DFT results

PBEsol+D3(BJ) run on Bi3SbO2S4, sheet (remark: doubtful) finished: CBM depth below vacuum = 3.57 eV
DFT (PBEsol) run on cadmium metaarsenate (space group P-31m), (11-20) surface, d_slab = 9.8 Å finished: CBM depth below vacuum = 6.17 eV
DFT (PBEsol) run on Cu2InAlO4 (space group R-3m), (11-20) surface, d_slab = 7.7 Å finished: CBM depth below vacuum = 4.19 eV
PBE+D3(BJ) run on BiSbSeTe2 (space group P21/m), atomically thin sheet, 1 ML finished: CBM depth below vacuum = 4.34 eV
DFT (PBE) run on Ta2Mo2O11 (space group R-3m), atomically thin sheet, number of layers: 2 finished: CBM depth below vacuum = 6.13 eV
r2SCAN meta-GGA run on ordered Si0.5Ge0.5 (space group Imm2), (110) surface, d_slab = 10.3 Å, hydrogen termination finished: CBM depth below vacuum = 3.57 eV
RPBE run on rock-salt yttrium nitride, (001) surface, d_slab = 12.1 Å finished: CBM depth below vacuum = 2.78 eV
DFT (PBE) run on BC15, sheet, close pair finished: CBM depth below vacuum = 5.02 eV
HSE06@PBE run on HfSiC2 (space group R3m), (11-20) surface, d_slab = 6.6 Å finished: CBM depth below vacuum = 2.61 eV
PBE0@PBE run on ZnO (space group F-43m), (110) surface, 6.5 Å film finished: CBM depth below vacuum = 4.23 eV [measured: ZnO (P63mc): electron affinity = 4.17 eV]
HSE06 hybrid DFT run on LuNiP (space group F-43m), (110) surface, d_slab = 8.2 Å (remark: doubtful: the step to a band edge, which was taken from another method's bands, may not hold here) finished: CBM depth below vacuum = 2.84 eV
rSCAN run on platinum disulfide, atomically thin sheet finished: CBM depth below vacuum = 4.64 eV
DFT-LDA run on Sr2TiSnO6 (space group I4/m), (100) surface, d_slab = 11.1 Å finished: CBM depth below vacuum = 3.92 eV
DFT (PBE) run on B4P3N, atomically thin sheet finished: CBM depth below vacuum = 3.75 eV
r2SCAN+D4 run on antimony telluride (space group Pnma), atomically thin sheet, number of layers: 2 finished: CBM depth below vacuum = 4.05 eV
PBE+D3(BJ) run on InGaO3 (space group R-3), (0001) surface, 14.3 Å film finished: CBM depth below vacuum = 4.65 eV
r2SCAN+D3(BJ)-ATM run on Pt3S2Se4 (space group C2/m), sheet, 1 layer finished: CBM depth below vacuum = 4.39 eV
DFT (PBEsol) run on silver selenide (space group Cmcm), (010) surface, d_slab = 11.6 Å finished: CBM depth below vacuum = 4.40 eV
DFT (PBE) run on BiSbSe2Te, atomically thin sheet finished: CBM depth below vacuum = 4.37 eV
revPBE run on GaAl2As3, (010) surface slab, roughly 12 Å in thickness, a {110} face of the cubic parent, outermost arsenic substituted with antimony finished: CBM depth below vacuum = 3.82 eV
DFT (PBE) run on La2FeAlO6 (space group R-3), (11-20) surface, d_slab = 11.1 Å (remark: not the ground state) finished: CBM depth below vacuum = 4.47 eV
DFT-LDA run on GaAl4As3Sb2 (space group R3m), (11-20) surface, d_slab = 8.4 Å finished: CBM depth below vacuum = 4.23 eV
DFT (PBE) run on zinc-blende gallium nitride, (110) surface, d_slab = 7.9 Å finished: CBM depth below vacuum = 3.98 eV [measured: GaN (P63mc): electron affinity = 4.1 eV (n-type)]
PBE+D4 run on 2H delafossite copper indium oxide, (11-20) surface, d_slab = 6.6 Å finished: CBM depth below vacuum = 4.37 eV
DFT (PBEsol) run on ordered Mg0.5Zn0.5O (space group P3m1), (11-20) surface, d_slab = 4.9 Å finished: CBM depth below vacuum = 3.46 eV
revTPSS run on wurtzite indium antimonide, (11-20) surface, d_slab = 9.2 Å finished: CBM depth below vacuum = 3.70 eV [measured: InSb (zincblende, F-43m): electron affinity = 4.59 eV (298 K)]
DFT (PBE) run on Ga3Al2As4Sb (space group Imm2), (010) surface, d_slab = 8.3 Å finished: CBM depth below vacuum = 3.98 eV
PBE0@PBE run on alpha-Ga2O3 (space group R-3c), (0001) surface, 4.5 Å film finished: CBM depth below vacuum = 3.21 eV [measured: Ga2O3 (C2/m): electron affinity = 4 eV (approximate)]
PBE+rVV10L run on monoclinic gallium telluride (space group C2/m), atomically thin sheet, 1 ML finished: CBM depth below vacuum = 3.58 eV
PBE+D3 run on Cd3Zn2Se4Te (space group Cm), (010) surface, d_slab = 6.5 Å finished: CBM depth below vacuum = 3.72 eV
r2SCAN meta-GGA run on β-platinum(II) iodide, (110) surface, d_slab = 10.3 Å finished: CBM depth below vacuum = 4.78 eV
TPSS run on In3PAsSb (space group Imm2), (010) surface, d_slab = 4.4 Å finished: CBM depth below vacuum = 3.66 eV